Calculated properties

Within HSE06 on r²SCAN geometries, a Ga atom (bonded to 4 O; 2.50 Å from the defect) at interstitial H (charge +1; as a hydroxyl; nearest metals Ga at 2.4 Å, Ga at 2.4 Å, Ga at 2.5 Å, Ga at 2.5 Å and Ga at 2.6 Å) in Ga2O3 in the amorphous phase (remark: such values missed their lab check; a learned potential made the glass) is found to have a C_Q (e²qQ/h) of ⁷¹Ga of -15.7 MHz.
The etch step (*Si)(*SiH)SiF2 + F2(g) → (*SiH)SiF3 + *SiF (F2 breaking the Si-Si back bond; once the site has reacted with 1 HF) on H-covered Si(110) with one adatom bound to each topmost Si (1.25 nm² cell) was studied in HSE06-D3(BJ)//r²SCAN+rVV10 (remark: its k-points omit Γ, so the gap may be too wide), where its calculated thin-slab energy gap before the reaction step, taking surface states into account equals 2.49 eV, its highest occupied orbital energy of the initial slab on the absolute vacuum scale equals -5.75 eV, its lowest unoccupied level of the slab relative to the vacuum level before reaction equals -3.26 eV, its calculated E_LUMO − E_HOMO of the reacted thin slab (surface states counted, any gas product removed) equals 2.52 eV, its highest occupied orbital energy ε_HOMO of the slab relative to E_vac (post-step, any volatile product removed) equals -6.12 eV and its lowest unoccupied orbital energy ε_LUMO of the slab relative to E_vac (post-step, any volatile product removed) equals -3.60 eV.
Within rev-vdW-DF2//r²SCAN+rVV10, the reaction Hf(NMe2)2* + 2 F* → HfF2(NMe2)2(g) at the added Hf atom (originally bonded to 6 F) on HfF4(100) plus one HfF4 unit (1.52 nm² cell) (remark: not checked against measurements) is found to have a desorption energy (E_des) of the etch product of 1.71 eV.
the decomposition of adsorbed SiHCl3 to adsorbed SiHCl2 and adsorbed Cl on silicon-terminated NbSi2(10-12) with 13.7 preadsorbed silicon atoms per square nanometer (1.53 nm² cell) was studied in optB88-vdW//rev-vdW-DF2 (remark: the same calculation in rev-vdW-DF2 missed its lab check on clean surfaces' barriers; the layer has a lower arrangement that the search missed), where its intrinsic activation energy of the surface step, from the adsorbed reactant equals 0.83 eV and its transition-state energy relative to the gas-phase reactant equals 0.23 eV.
the reaction Ir(EtCp)(cod)* → Ir(cod)* + (EtCp)* on Ir(211) precovered with 7.7 CO per nm² (1.82 nm² cell, cod: 1,5-cyclooctadiene) was studied in rev-vdW-DF2 (remark: this method missed its lab check on clean surfaces' barriers; any barrier to entering the layer is left out; DFT didn't follow the whole path), where its transition-state energy relative to the gas-phase reactant equals -0.86 eV.
Ge on Hf's site near the interface of monoclinic HfO2(001) on amorphous SiO2 (0.5 Å into the monoclinic HfO2 from interface 2, at a site bonded to 7 O) was studied in HSE06 (remark: one site in one model), where its net spin magnetic moment in charge state -1 equals 1 Bohr magnetons, its shortest interatomic distance from the Ge atom to a bonded neighbour, O, charge state -1 equals 1.774 Å, its intrinsic atomic orbital charge, Ge atom, q = -1 equals 1.21 e and its largest Hirshfeld atomic magnetic moment, on Ge, in charge state -1 equals 0.46 Bohr magnetons.
Within HSE06 on r²SCAN geometries, an O atom (bonded to 1 In and 2 Ga; 3.31 Å from the defect) at an O vacancy (charge +2; the missing O was bonded to 1 Ga and 2 Zn; nearest metals Ga at 2.2 Å, Zn at 2.4 Å, Zn at 2.6 Å, Ga at 3.2 Å and Ga at 3.5 Å) in a-InGaZnO (In:Ga:Zn = 1:4:1) (remark: such values missed their lab check; a learned potential made the glass; includes a lasting rearrangement of the glass) is found to have a ¹⁷O quadrupole coupling constant (C_Q) of 6.13 MHz.
The band of the antisymmetric C-H stretch of CH2 bonded to two C (mixed with the antisymmetric C-H stretch of CH2 bonded to C and Si; one mode per cell) at the reacting site before the step O-H* + O-Si(nPr)Cl2* → (O)2Si(nPr)Cl* + HCl (earlier: Si(nPr)Cl3 binds at O-H and loses Cl as HCl) on a-SiO2 terminated by OH at an areal density of 4.1 nm⁻² (1.5 nm² cell) was studied in PBEsol (remark: such values missed their lab check in r2SCAN+rVV10; one small patch, and a learned potential made the glass), where its band position (harmonic approximation) equals 2992 cm-1.
the reaction Al(Me-amd)(C2H5)* → Al(Me-amd)* + C2H5* on Al/Cu-terminated θ-CuAl2(101) (Me-amd: N,N'-dimethylacetamidinate) was studied in RPBE//rev-vdW-DF2 (remark: this method puts whole depositions too far uphill), where its reaction energy with each species adsorbed separately equals 0.07 eV.
The reaction Ga(CH3)2* + H* → GaCH3* + CH4(g) (elimination from an adsorbed fragment; the group's CH3 leaves with the other site's H) at the two atoms of one dimer (Ge-Ga(CH3)2 and Ge-H) on otherwise H-saturated Ge(001)(2×1) (2.56 nm² cell) was studied in transition-state theory on HSE06-D3(BJ)//r²SCAN+rVV10 (remark: not checked against measurements), where its log10 of the rate constant in s⁻¹ at 300 °C equals -3.1, its log10 of the rate constant in s⁻¹ at 400 °C equals -0.8 and its log10 of the rate constant in s⁻¹ at 500 °C equals 0.9.
An O atom (neighbours Ga at 1.88 Å (which has 4 O), In at 2.13 Å (5 O), In at 2.23 Å (5 O), In at 2.53 Å (6 O); 1.82 Å from the defect) at an O vacancy (charge +2; the missing O was bonded to 1 In and 2 Ga; nearest metals Ga at 2.1 Å, Ga at 2.2 Å, In at 2.3 Å, Ga at 3.2 Å and In at 3.5 Å) in amorphous In-Ga oxide (In:Ga = 2:1) was studied in r2SCAN (remark: not checked against measurements; a learned potential made the glass; without the cell's charged background, about 0.2 eV higher per unit of positive charge; with the core hole its sign may differ), where its initial-state oxygen 1s core-electron binding energy minus its mean value in the film without defects equals 0.50 eV and its O 1s binding energy shift without final-state effects, relative to the same atom in the absence of the defect equals 0.97 eV.
A C atom (bonded to 2 H, C and Ga; C-C 1.52 Å, C-Ga 2.00 Å) of intact adsorbed GaEt3 on pristine cobalt (0001) substrate (coverage 1.19 per nm²) was studied in RPBE ΔSCF on r²SCAN+rVV10 geometries (remark: its lab check passed, but had no case like this; at best metastable, as a reacted form is lower), where its BE(C 1s) relative to the Fermi edge with single-line experimental calibration equals 283.30 eV.
Interstitial Au in 4H-SiC in P63mc (4H polytype, charge 0, spin 1/2, about C1 symmetry, nucleus: C with 4 Si at 1.79 to 1.90 Å, 1.79 Å from the atom with the most spin) was studied in r²SCAN on HSE06 geometries (remark: this charge is never the stable one), where its net spin within the atom's Voronoi cell equals 0.048 electrons.
BHF2(ads) → BF2(ads) + H(ads) on the Rh(111) surface was studied in rev-vdW-DF2 (remark: this method missed its lab check; no saddle, as the path falls straight to the products; a reactant or product has no intact minimum), where its peak energy of the proposed reaction pathway with respect to the gaseous reactant equals -0.10 eV.
Within PBE0-D3(BJ)/SMD//B3LYP-D4, the aqueous reaction of water with the InP model cluster In(OH)2(H2O)-PH2 that breaks the In–P bond (4 further explicit waters, in pure water, hydrolysis) (remark: this method missed its lab check; in ωB97M-V/SMD it lies below a neighboring minimum, so is no barrier from that side; includes the metal's uptake of water; the metal may hold too few waters) is found to have a G_rel(TS2) at 25 °C (In–P bond rupture, isolated reactants = 0) of 36.4 kJ mol⁻¹.
The band of the symmetric Mo-F stretch of F bonded to Mo (one mode per cell) at the reacting site after the step O-MoF5* + H2O → O-MoF4(OH)* + HF (earlier: MoF6 binds at O-H and loses F as HF) on (0001)-oriented α-Al2O3 with a hydroxylated surface (15.3 bridging OH sites/nm²) (1.4 nm² cell) was studied in rev-vdW-DF2 (remark: such values missed their lab check in r2SCAN+rVV10; the product may have lower forms; less sure, as it couples to atoms that were held), where its band position (harmonic approximation) equals 614 cm-1.